Simulation summary

Compound  Space group  Method  Result
AuGeTeO6  C2/c  r2SCAN meta-GGA  number of electrons in occupied 5s states per Te atom 0.8; VBM-referenced center of mass of the occupied Te 5s partial DOS -11.04 eV; number of electrons in occupied 5p states per Te atom 1.3; VBM-referenced center of mass of the occupied Te 5p partial DOS -6.71 eV; number of electrons in occupied 2p states per O atom 5.0; VBM-referenced center of mass of the occupied O 2p partial DOS -4.08 eV
ZnIn₂CrF₆  I4/mmm  r²SCAN+U  number of electrons in occupied 3d states per Cr atom 4.3; VBM-referenced center of mass of the occupied Cr 3d partial DOS -1.74 eV; number of electrons in occupied 2p states per F atom 5.7; VBM-referenced center of mass of the occupied F 2p partial DOS -5.76 eV
La₃Sb₂S  Fddd  r²SCAN+rVV10  number of electrons in occupied 5d states per La atom 2.0; number of electrons in occupied 4f states per La atom 0.2; occupied La 4f band center relative to the Fermi level -2.01 eV; number of electrons in occupied 5s states per Sb atom 1.5; occupied Sb 5s band center relative to the Fermi level -9.10 eV; number of electrons in occupied 5p states per Sb atom 3.7
Hf₃Zr₃MnTe₂  P-62m  r2SCAN meta-GGA  number of electrons in occupied 5d states per Hf atom 3.2; occupied Hf 5d band center relative to the Fermi level -2.19 eV; number of electrons in occupied 4d states per Zr atom 3.2; occupied Zr 4d band center relative to the Fermi level -1.84 eV; number of electrons in occupied 3d states per Mn atom 5.8; occupied Mn 3d band center relative to the Fermi level -2.38 eV
BaO  P63/mmc  r2SCAN meta-GGA  number of electrons in occupied 5p states per Ba atom 5.9; VBM-referenced center of mass of the occupied Ba 5p partial DOS -10.95 eV; number of electrons in occupied 2p states per O atom 5.5; VBM-referenced center of mass of the occupied O 2p partial DOS -0.80 eV
NaEu₃(SO₄)₄  Pm  r2SCAN meta-GGA  number of electrons in occupied 5d states per Eu atom 0.8; occupied Eu 5d band center relative to the Fermi level -6.64 eV; number of electrons in occupied 4f states per Eu atom 6.5; occupied Eu 4f band center relative to the Fermi level -0.44 eV; number of electrons in occupied 3p states per S atom 1.2; occupied S 3p band center relative to the Fermi level -8.87 eV
Y2NiPdGa4  Amm2  r2SCAN meta-GGA  number of electrons in occupied 4s states per Ga atom 1.1; occupied Ga 4s band center relative to the Fermi level -6.64 eV; number of electrons in occupied 4p states per Ga atom 2.3; occupied Ga 4p band center relative to the Fermi level -2.85 eV
La₃Th₂UN₆  C2/m  r2SCAN meta-GGA  number of electrons in occupied 5f states per Th atom 0.6; occupied Th 5f band center relative to the Fermi level -2.72 eV; number of electrons in occupied 6d states per U atom 1.8; occupied U 6d band center relative to the Fermi level -3.79 eV; number of electrons in occupied 5f states per U atom 2.6; occupied U 5f band center relative to the Fermi level -1.82 eV
double perovskite Sr₂InIrO₆  -  r2SCAN meta-GGA  number of electrons in occupied 5s states per In atom 0.5; VBM-referenced center of mass of the occupied In 5s partial DOS -6.96 eV; number of electrons in occupied 5p states per In atom 0.7; VBM-referenced center of mass of the occupied In 5p partial DOS -4.90 eV; number of electrons in occupied 5d states per Ir atom 6.3; VBM-referenced center of mass of the occupied Ir 5d partial DOS -4.53 eV
Nd₂Co₃Ga₉  Cmcm  r2SCAN meta-GGA  number of electrons in occupied 5d states per Nd atom 2.5; occupied Nd 5d band center relative to the Fermi level -2.69 eV; number of electrons in occupied 3d states per Co atom 8.0; occupied Co 3d band center relative to the Fermi level -1.36 eV; number of electrons in occupied 4s states per Ga atom 1.0; occupied Ga 4s band center relative to the Fermi level -6.46 eV
In₂HfI₂Br₄  C2/m  r²SCAN+rVV10  number of electrons in occupied 4p states per Br atom 5.3; VBM-referenced center of mass of the occupied Br 4p partial DOS -2.45 eV
InSbO4  P21/c  r2SCAN meta-GGA  number of electrons in occupied 5s states per In atom 0.5; VBM-referenced center of mass of the occupied In 5s partial DOS -5.04 eV; number of electrons in occupied 5p states per In atom 0.7; VBM-referenced center of mass of the occupied In 5p partial DOS -3.27 eV; number of electrons in occupied 5s states per Sb atom 0.7; VBM-referenced center of mass of the occupied Sb 5s partial DOS -8.17 eV